{"compound": "Hf2PSe2", "space_group": "R-3m", "system": "sheet, 2 layers", "method": "rVV10", "calculated band gap [eV]": 0.00}
{"compound": "intermetallic SrSc₄Zn₅", "space_group": "P4/mmm", "method": "r2SCAN+SOC", "calculated band gap [eV]": 0.00}
{"compound": "TaTe₂ (tantalum telluride)", "system": "Ta-site vanadium in a sheet, 1/12 substitution", "method": "DFT-r2SCAN", "lattice constant a [Å]": 3.712, "height between the outermost atoms [Å]": 3.640, "mean distance from the doped site to its 6 nearest neighbours [Å]": 2.774, "change in area per atom [%]": 0.103}
{"compound": "(100) intermetallic TiPd₃ surface", "space_group": "I4/mmm", "system": "7.7-Å-thick slab", "method": "DFT-PBEsol", "surface energy [J/m2]": 2.16}
{"compound": "ZrCu₂SSeTe", "space_group": "P1̄", "system": "neutral Cu-on-S antisite (Cu_S), 24-atom supercell", "method": "DFT (LDA)", "remark": "doubtful", "net spin moment of the cell [μB]": 0.002, "largest spin moment on one atom [μB]": 0.000}
{"compound": "YInZnS3", "space_group": "Cmcm", "system": "Al substituting for Zn, 1 in 6", "method": "DFT-HSE06", "remark": "doubtful: it includes the strain energy of another functional's geometry", "substitution energy [eV]": 0.57}
{"compound": "Heusler GaCo₂Fe", "system": "Co-site Sn (Sn_Co), 1/16 substitution", "method": "DFT-r2SCAN", "lattice constant a [Å]": 5.759, "mean distance from the doped site to its 8 nearest neighbours [Å]": 2.650, "change in volume per atom [%]": 4.731}
{"compound": "(100) intermetallic Ti₃Ru₄Al surface", "space_group": "I4/mmm", "system": "10.7-Å-thick slab", "method": "DFT-r2SCAN", "mean distance to the nearest neighbour [Å]": 2.562, "distance between the film's outermost nuclei [Å]": 8.604, "shortest distance between two atoms [Å]": 2.514}
{"compound": "CaCu2O3", "space_group": "Pmmn", "system": "Pd substituting for Cu, 1 in 16", "method": "DFT-HSE06", "density of states within about 0.4 eV of the Fermi level [states/eV per atom]": 0.188}
{"compound": "L12 SnNi₃", "space_group": "Pm3̄m", "system": "Sn-site Ru (Ru_Sn), 1/8 substitution", "method": "PET-OMat-S (machine-learned potential)", "substitution energy [eV]": 1.68}
{"compound": "SrCuGa2Al", "space_group": "I-4m2", "system": "(100) surface, 10.5 Å film", "method": "MS-B86bl", "remark": "doubtful: it includes the strain energy of another functional's geometry", "surface energy [J/m2]": 0.97}
{"compound": "AuSn₅P₄ (gold tin phosphide)", "space_group": "I4/mmm", "system": "(100)-oriented surface, 7.8-Å-thick slab", "method": "DFT-r2SCAN", "remark": "doubtful", "density of states within about 0.2 eV of the Fermi level [states/eV per atom]": 0.350}
{"compound": "CoNiSi (cobalt nickel silicide)", "space_group": "Pnma", "system": "Co-site Mo (Mo_Co), 25% Mo doping", "method": "DFT-r2SCAN", "lattice constant a [Å]": 5.501, "lattice constant b [Å]": 3.627, "lattice constant c [Å]": 6.893, "mean distance from the doped site to its 13 nearest neighbours [Å]": 2.666, "change in volume per atom [%]": 9.513}
{"compound": "Mo₃S₂Se₃Te", "space_group": "Cm", "system": "two-dimensional crystal, 1L", "method": "r2SCAN+D3(BJ)-ATM+SOC", "cleavage energy [J/m2]": 0.34}
{"compound": "rock-salt ScS", "method": "DFT-HSE06", "density of states within about 0.4 eV of the Fermi level [states/eV per atom]": 0.441}
{"compound": "Pb₂CdS₃ (lead cadmium sulfide)", "space_group": "Immm", "system": "(100)-oriented surface, 8.0-Å-thick slab", "method": "DFT-r2SCAN", "electron affinity [eV]": 3.17}
{"compound": "Au₄Cu₄Ge (gold copper germanide)", "space_group": "I4/mmm", "method": "DFT-r2SCAN", "lattice constant a [Å]": 8.476, "lattice constant c [Å]": 3.752}
{"compound": "RuSe₂ (ruthenium selenide)", "space_group": "Pa3̄", "system": "(001)-oriented surface, 12.0-Å-thick slab", "method": "DFT-PBEsol", "ionization energy [eV]": 5.02}
{"compound": "Rh₂B (rhodium boride)", "system": "(001) surface slab, ≈8-Å-thick layer", "method": "DFT-HSE06", "work function [eV]": 5.12}
{"compound": "Cs₂SrCdAs₂ (cesium strontium cadmium arsenide)", "space_group": "P4̄m2", "system": "Cs-site Ra (Ra_Cs), 1/8 substitution", "method": "DFT-r2SCAN", "lattice constant a [Å]": 5.035, "lattice constant c [Å]": 8.514, "mean distance from the doped site to its 13 nearest neighbours [Å]": 3.956, "change in volume per atom [%]": 0.114}
{"compound": "(100) intermetallic ZrInAl₂ surface", "space_group": "I4̄m2", "system": "8.0-Å-thick slab", "method": "DFT-HSE06", "work function [eV]": 4.22}
{"compound": "intermetallic TaMnIr₂", "space_group": "P4/mmm", "system": "neutral vacant Mn site (Va_Mn), 32-atom supercell", "method": "PBEsol+DMFT", "largest lasting moment of a d shell in the paramagnet [μB]": 2.662, "largest instantaneous moment of a d shell [μB]": 3.049}
{"compound": "Ba₃Cu₂Si₄ (barium copper silicide)", "space_group": "C2/m", "system": "(001)-oriented surface, 8.7-Å-thick slab", "method": "PET-OMat-S (machine-learned potential)", "surface energy [J/m2]": 0.71}
{"compound": "Sc4PdIn3", "space_group": "P4/mmm", "system": "(110) surface, 7.0 Å film", "method": "HSEsol", "calculated band gap [eV]": 0.00}
{"compound": "BaCo₂N₂ (barium cobalt nitride)", "space_group": "I4/mcm", "method": "PET-OMat-S (machine-learned potential)", "volume [Å³/atom]": 16.8}
{"compound": "Ba2Mg4In3Ga", "space_group": "P-4m2", "system": "neutral Mg vacancy (site 2 of 3), 30-atom cell", "method": "DFT-r2SCAN", "mean outward shift of the defect site's first shell of neighbours [Å]": -0.891, "largest shift of a host atom [Å]": 0.893}
{"compound": "TiMoSe4", "space_group": "Cm", "method": "rVV10", "lowest optical phonon at the zone centre (negative if imaginary) [cm⁻¹]": 85.41}
{"compound": "La2Zr2O5Te2", "space_group": "I4/mmm", "system": "(101) surface, 8.1 Å film", "method": "DFT-PBEsol", "electron affinity [eV]": 2.12}
{"compound": "PtSbSe", "space_group": "Pmn21", "system": "(110) surface, 9.6 Å film", "method": "optB88-vdW", "density of states within about 0.2 eV of the Fermi level [states/eV per atom]": 0.419}
{"compound": "Rb3AuSn4", "space_group": "Pmmn", "system": "(100) surface, 17.7 Å film", "method": "DFT-r2SCAN", "electron affinity [eV]": 2.83}
{"compound": "Sc₂In₃Ga₃N₈ (scandium indium gallium nitride)", "space_group": "P3m1", "system": "neutral vacant In site (Va_In) (site 3 of 3), supercell size: 48 atoms, reference: pure elements", "method": "DFT-PBEsol", "formation energy [eV]": 6.56}
{"compound": "Fe₃Al₂Si (iron aluminum silicide)", "space_group": "P6₃/mmc", "system": "neutral vacant Al site (Va_Al), 36-atom supercell", "method": "DFT (LDA)", "density of states within about 0.4 eV of the Fermi level [states/eV per atom]": 0.698, "spin polarisation near the Fermi level [%]": -39.68, "net spin moment of the cell [μB]": 27.81, "largest spin moment on one atom [μB]": 1.704}